Compound  Symmetry  System  Method  Remark  Result
hydroxylated m-HfO2(-111) surface (OH coverage: 2.3 nm⁻² terminal, 2.3 nm⁻² bridging)  -  band of the symmetric Hf-O stretch of OH bonded to two Hf (one mode per cell) at the reacting site after the step O-H* + MoOCl4 → O-MoOCl3* + HCl, 1.3 nm² supercell  r2SCAN+rVV10  such values missed their lab check in r2SCAN+rVV10; other bonds also changed, which the equation doesn't show; the product may have lower forms; less sure, as it couples to atoms that were held  vibrational frequency in the harmonic approximation 499 cm-1; harmonic vibrational frequency upon H-to-D isotopic substitution 484 cm-1
α-Al2O3  R-3c  C on O's site next to Ga on Al's site, in its lowest form at each charge  HSE06  the supercell may bias an open shell's anisotropy; not checked against measurements  minimum principal component of the elastic dipole tensor, charge state -1, Fermi level at the valence band maximum (positive for expansion) 7.5 eV; elastic dipole tensor, middle principal component, q = -1, EF at VBM, positive if the defect expands the lattice 19.0 eV; elastic dipole tensor, max. principal value (q = -1, EF at VBM, > 0 for expansion) 21.0 eV
transition state of the gas-phase addition Mo((CH3)3CN)2(N(CH3)2)2 + HCl → Mo((CH3)3CNH)((CH3)3CN)(N(CH3)2)2Cl  -  via the spin-singlet route  ωB97X-D3(BJ)  -  magnitude of ν_imag 865 cm-1; Hirshfeld fragment charge (first reactant) 0.24 e
InAlP2 (P-4m2) with Cd on 3.12% of the Al sites (3.4×10²⁰ cm⁻³)  -  ordered alloy, periodic array of neutral dopants, at the undoped r2SCAN lattice, no spin-orbit coupling  r2SCAN  not checked against measurements  no. of itinerant holes per dopant atom 1
subsurface N_i beneath Al/Rh-terminated RhAl(110)  -  most favorable subsurface site in the top 2.15 Å for the most weakly adsorbed atom at a coverage of 5.3 N atoms per nm² (4 per supercell), the rest left on the surface  r2SCAN+rVV10 on rescaled rev-vdW-DF2 geometries  the same calculation in rev-vdW-DF2 missed its lab check on pure metals; reference state: metastable, as a structure with two adatoms bonded lies lower  energy relative to the N adatom 1.06 eV
oxygen vacancy near the a-HfO2/a-SiO2 interface  -  2.0 Å into the a-HfO2 from interface 1  HSE06  one site in one model; a metastable level; the defect moves or rebonds away from this site; a nearby site is lower; a lower state of another sort isn't counted; a lower structure may be missing; this method missed its lab check  thermodynamic transition level ε(+2/+1) relative to the valence band maximum of amorphous HfO2 4.36 eV
rutile titania  -  substitutional Tc on the Ti site, charge +3, atom: O with 1 Tc at 1.80 Å and 2 Ti at 2.14 Å, 1.8 Å from the defect  PBEsol ΔSCF on r2SCAN geometries  such values missed their lab check  O 1s core-level shift (CLS) referenced to the ideal bulk crystal 0.67 eV
the reaction HCOOH* → HCO* + OH* on Mo(110) precovered with 3.6 PF3 per nm²  -  1.12 nm² cell  r2SCAN+rVV10//rev-vdW-DF2  the same calculation in rev-vdW-DF2 missed its lab check on clean surfaces' barriers; any barrier to entering the layer is left out  transition-state energy relative to the gas-phase reactant -1.74 eV
nickel disilicide  Fm-3m, cubic  vacancy-mediated migration of La, Si-site substitutional–vacancy pair, vacancy also on the Si site  r2SCAN  -  q_Bader(La) at the transition state 1.44 e; μ(La) at the transition state 0 μ_B; defect relaxation volume in the saddle-point configuration 8.1 Å^3; minimum La-Ni distance at the transition state 2.65 angstrom; minimum La-Si distance at the transition state 2.89 angstrom
hydroxylated monoclinic ZrO2(001) with 7.5 bridging OH per nm²  -  etch step HF(g) → F (on 1 Zr) + H (on 1 O) (HF splitting its H-F bond, starting over Zr and O), 1.07 nm² supercell  r2SCAN+rVV10  not checked against measurements; no saddle was found; the barrier from the intact adsorbed state is unknown  ΔE‡ relative to the initial state of the path 0.00 eV
polar orthorhombic (Pca21) HfO2 with Ba on 6.25% of the cation sites and compensating vacancies on 3.12% of the O sites  -  (001) film at -2% biaxial strain, one quasi-random Hf30Ba2O62 cell, single domain, axis 1 the long one and 3 along the polarization as counted from fluorite  r2SCAN+rVV10  not checked against measurements  d33,eff of a clamped film along the film normal -2.60 pm/V
scandium mononitride  Fm-3m, cubic  under [100] uniaxial tensile stress  r2SCAN  past the first instability in r2SCAN  energy relative to the unstrained structure at 20% tensile strain 244.1 meV atom⁻¹; energy relative to the unstrained structure at 22.5% tensile strain 284.3 meV atom⁻¹; energy relative to the unstrained structure at 25% tensile strain 323.7 meV atom⁻¹
outward diffusion of P at the Si-terminated C49-TiSi2(021) surface  -  axes a < c < b, 1.2 P atoms/nm², from its most stable site 2.37 to 4.73 Å deep to that up to 2.37 Å deep  r2SCAN+rVV10 on rescaled rev-vdW-DF2 geometries  not checked against measurements; the real surface would probably be partly covered by its own adatoms; metastable, as a structure with a displaced host atom lies over 1 eV lower; a lower minimum on the inner side makes the barrier from there higher; the saddle leads to a state with a displaced host atom; not the effective barrier, as the route passes a lower minimum that would trap the atom  energy of the saddle point relative to the starting site, without zero-point energy 0.06 eV
amorphous InZnO_x (In/Zn = 1/2)  -  11 O atoms (those within 4 Å of the defect) at interstitial H (charge -1; as H on metal; nearest metals Zn at 1.6 Å, Zn at 1.9 Å, In at 2.2 Å, Zn at 3.0 Å and In at 3.4 Å)  r2SCAN  not checked against measurements; a learned potential made the glass; usually not the lowest form at this charge; without the cell's charged background, about 0.2 eV higher per unit of positive charge  mean O 1s ΔBE (initial state, same atoms, defective minus defect-free) -0.03 eV
Pt(CH3)2(CO)2 + CH3 → Pt(CH2)(CH3)(CO)2 + CH4 (abstraction, gas phase)  -  -  PBE0-D3(BJ)//ωB97X-D3(BJ)  the same calculation in ωB97M-V missed its lab check on transition metals' reaction enthalpies  ΔH_rxn at 298 K -32.0 kJ/mol
alpha-quartz germania  -  defect pair of substitutional Hf on the Ge site and substitutional Si on the Ge site, charge 0, atom: Hf with 4 O at 1.94 Å, part of the defect  PBEsol ΔSCF on r2SCAN geometries  such values missed their lab check, which had only other elements; the frozen core may make Hf's shifts 10 to 20% too large  Hf 4f XPS chemical shift vs. Hf on the Ge site (q = 0) 0.05 eV
fluorinated (110)-oriented rutile SnO2 with a surface fluorine concentration of 9.3 atoms nm⁻²  -  ligand transfer F* + SiHCl(CH3)2 → Cl* + SiHF(CH3)2, which hands Cl to a top Sn atom (originally bonded to 5 O and 1 F), surface unit cell of 1.29 nm²  RPBE//r2SCAN+rVV10  r2SCAN+rVV10 missed its lab check on barriers; a lower path may exist; sensitive to the slab's thickness  energy barrier from the adsorbed state 1.60 eV; TS energy relative to separated reactants 1.73 eV; energy barrier of the back reaction from the adsorbed products 1.93 eV; overall barrier height with desorption, max(Ej − Ei) for state j after state i 1.73 eV
titanium monosilicide  Pnma, orthorhombic  Br diffusing interstitially, stable configuration: substitutional Br on the Si sublattice plus the ejected Si atom  r2SCAN+rVV10 on rescaled r2SCAN geometries  not checked against measurements; the lowest interstitial has a host atom off its site, which may take a high barrier to reach; in the undisturbed crystal it would dissolve less, bind to vacancies more strongly and perhaps move faster; the small cell strains the interstitial, raising its energy; the small cell strains the saddle, raising its energy; reaching this path from the most stable site may cost more  migration energy for three-dimensional diffusion excluding zero-point energy 1.80 eV; migration energy Em for three-dimensional diffusion including r2SCAN ZPE 1.79 eV
Mg-doped GaAlAs2 (P-4m2, 1.4×10²¹ cm⁻³, 12.5% of Ga sites substituted)  -  chemically ordered alloy, periodic neutral impurities, r2SCAN lattice of the undoped host, spin-orbit coupling neglected  r2SCAN  the same calculation in HSE06 missed its lab check  BM shift (undoped host, RBA, same hole density p) 0.392 eV; plasma effective mass of holes (undoped host, rigid bands, same carrier density) 0.510 m₀; unscreened Drude plasma frequency of the pure host with equivalent rigid-band hole doping 1.92 eV
amorphous oxide with a metal composition of In:Ga:Zn = 4:1:1  -  O atom (bonded to 3 In; to 4 In without the defect; 2.84 Å from the defect) at an O vacancy (charge +2; the missing O was bonded to 2 In and 1 Ga; nearest metals Ga at 2.2 Å, In at 2.3 Å, In at 2.4 Å, Zn at 3.0 Å and In at 3.0 Å)  LAK on r2SCAN geometries  such values missed their lab check; a learned potential made the glass; includes a lasting rearrangement of the glass  NQCC C_Q for ¹⁷O 5.35 MHz
SiH3F on the Ni/Si-terminated NiSi(010) surface (b < a < c setting)  -  -  detailed balance with unit sticking on rev-vdW-DF2  this method missed its lab check on binding energies  log10 of the desorption rate constant in s⁻¹ at 200 °C 7.4; log10 of the desorption rate constant in s⁻¹ at 300 °C 9.0; log10 of the desorption rate constant in s⁻¹ at 400 °C 10.0
amorphous oxide with a metal composition of In:Ga:Zn = 2:1:3  -  Ga atom (bonded to 4 O; 3.43 Å from the defect) at interstitial H (charge -1; as H on metal; nearest metals Ga at 1.6 Å, Zn at 1.9 Å, Zn at 3.1 Å, In at 3.2 Å and In at 3.3 Å)  r2SCAN  not checked against measurements; a learned potential made the glass; usually not the lowest form at this charge; includes a lasting rearrangement of the glass; without the cell's charged background, about 0.2 eV higher per unit of positive charge; with the core hole its sign may differ  Ga 1s XPS binding energy shift (initial-state approximation) referenced to the mean of all Ga sites in the defect-free film -0.06 eV; ΔEB(Ga 1s, initial state) with respect to the same site in the defect-free cell 0.11 eV
layered hexagonal (held flat) Al0.67Sc0.33N with Hf on 2.08% of the cation sites and C on 2.08% of the anion sites  -  stress-free, one quasi-random Al31Sc16HfCN47 cell  PBEsol  not checked against measurements  ΔE relative to wurtzite 42.5 meV per formula unit
clean AlN(0001)-(2×2) surface with Al adatoms  -  reaction N2H4(g) → NH2* + NH2* (dissociative adsorption; NH2 goes to the Al adatom and NH2 to the Al rest atom) at an adatom and the nearest rest atom (bare Al and bare Al), surface cell area 1.00 nm²  transition-state theory on RPBE//r2SCAN+rVV10  r2SCAN+rVV10 missed its lab check on barriers; an electron probably moves on adsorption; the surface has already gained unpaired spins  lg(k/s⁻¹), adsorbed state → TS, at 1100 °C 12.1; lg(k/s⁻¹), adsorbed state → TS, at 1350 °C 12.4; lg(k/s⁻¹), adsorbed state → TS, at 1600 °C 12.5
In_6 cluster on uncovered β-Si3N4(0001)  -  most stable configuration found, no reaction with the surface  PBEsol  the same calculation in r2SCAN+rVV10 missed its lab check; the surface is metastable, as it has a lower form  −E_form per atom of the adsorbed cluster, relative to isolated adatoms (positive = stable) 0.47 eV; energy required to detach a single atom from the cluster onto the bare surface as an isolated adatom 1.08 eV; Eb = (E_slab + n E_atom − E_cluster/slab)/n 3.44 eV; splitting energy into 4-atom + 2-atom adsorbed clusters 0.82 eV; splitting energy into 3-atom + 3-atom adsorbed clusters 1.92 eV
Sc,Mo co-doped antipolar orthorhombic Pbca HfO2 with 12.5% Sc and 6.25% Mo on the cation sites  -  relaxed lattice parameters and positions (zero stress), one Hf26Sc4Mo2O64 SQS, no configurational averaging  PBEsol  not checked against measurements  ΔE relative to the polar Pca2_1 phase -7.1 meV per formula unit
interstitial molecular O2 in amorphous gallium zinc oxide (Ga:Zn = 5:1)  -  at a void-edge site hosting molecular O2 (S = 1) at q = 0, neither O coordinated to a metal  DD-PBE0  a learned potential made the glass; not checked against measurements, and a related check on crystals missed; one site in one model  transition level (0/−2) below Ec 1.50 eV; acceptor level (0/−1) below Ec 1.42 eV; double acceptor level (−1/−2) below Ec 1.59 eV
amorphous oxide with a metal composition of In:Ga:Zn = 1:2:1  -  H atom (of a hydroxyl; nearest O at 0.972 and 2.36 Å; its O has In at 2.17 Å (which has 6 O), In at 2.21 Å (6 O), In at 2.63 Å (5 O)) at an O vacancy with two H 2.2 and 4.7 Å away (charge +2; as one H on metal and a hydroxyl; the missing O was bonded to 2 In, 1 Ga and 1 Zn; the metals nearest to the vacant site are Zn at 2.0 Å, Ga at 2.1 Å, In at 2.5 Å, In at 2.9 Å and Ga at 3.2 Å)  r2SCAN  such values missed their lab check, which had only other elements; a learned potential made the glass  nuclear quadrupole coupling constant C_Q of ²H 0.282 MHz; EFG asymmetry parameter η 0.02
hexagonal boron nitride  -  defect pair of substitutional C on the B site and a N vacancy defect, at the measured lattice, charge +1, spin 1/2, about C2v symmetry, nucleus: N with 1 C at 1.32 Å and 2 B at 1.48 to 1.50 Å, 1.32 Å from the atom with the most spin, mean of 2 alike  DD-PBE0 on HSE06 geometries  -  a_iso(¹⁴N) 11.5 MHz; ¹⁴N anisotropic hyperfine constant b (A∥ = a + 2b) 3.14 MHz; ¹⁴N quadrupole coupling constant e²qQ/h 1.45 MHz; Voronoi spin population of the atom 0.019 electrons
diffusion of Pt along the fcc Ir Σ5 (210)[001] symmetric tilt GB  -  -  RPBE  the same calculation in r2SCAN missed its lab check  activation energy for diffusion along [001] (including any defect formation energy) 2.82 eV; activation energy for diffusion along [1-20] (including any defect formation energy) 2.95 eV; activation energy in the easiest direction minus the bulk value -1.08 eV; minimum Qgb plus segregation energy, relative to lattice diffusion -1.56 eV
wurtzite Al0.67Sc0.33N(0001) capacitor with short-circuited Mo(110) electrodes  -  8 cation planes thick, ordered alloy with zigzag chains of the rarer cation, bcc Mo strained to fit the film, single domain, with 1/3 F added for each outermost cation at its top interface  TASK on r2SCAN+rVV10 geometries  not checked against measurements; an interface reacted  change in mean electron barrier of both interfaces on polarization reversal (Pup − P_down) -0.05 eV
adsorbate-free W (110) facet  -  N atom (bonded to 3 C, and to W of the surface) of intact adsorbed NEt3, adsorbate coverage of 0.88 per nm²  PBEsol ΔSCF on r2SCAN+rVV10 geometries  not checked against measurements  core-level N 1s binding-energy shift (relative to N bonded to 3 C in gaseous NEt3, after adding the adsorbate-free surface's work function) 0.74 eV